r2SCAN run on aluminum at the coincidence-lattice interface of ruthenium (0001) with the nitrogen-terminated (111) face of TiN, one solute atom per 1.01 nm², matched at 16:13 surface cells, rotated by 13.9°, TiN strained by 0.3% and 0.3% (remark: not checked against measurements; an idealized interface, with no sites tried inside the TiN) finished: surface segregation energy E_seg^surf relative to substitution in bulk Ru, solute on the Ru fracture surface (negative if bound) = -1.00 eV
r2SCAN run on Cu-doped Σ7 (0001) twist grain boundary in hcp Ru, one solute atom per 1.33 nm² (remark: not checked against measurements) finished: E(solute at its most stable site on either fracture surface) − E(solute on a substitutional site in bulk Ru) = -0.87 eV